crystal  symmetry  system  functional  ²⁷Al quadrupolar coupling constant [MHz]  spin-up minus spin-down electron count in the atom's Voronoi cell [electrons]
corundum (Al₂O₃)  -  substitutional Hg impurity at the Al site (HgAl), charge +1, spin 1, about C3 symmetry, nucleus: Al with 6 O at 1.82 to 1.97 Å, 2.9 Å from the atom with the most spin, mean of 3 alike  DD-PBE0 on HSE06 geometries  -3.02  -0.005
wurtzite AlN  P6₃mc  defect pair of a substitutional Hf impurity at the Al site and a substitutional Ga impurity at the Al site (HfAl–GaAl), charge 0, spin 1/2, about C1 symmetry, nucleus: Al with 4 N at 1.90 to 1.92 Å, 2.97 Å from the atom with the most spin  DD-PBE0 on HSE06 geometries  -1.79  0.126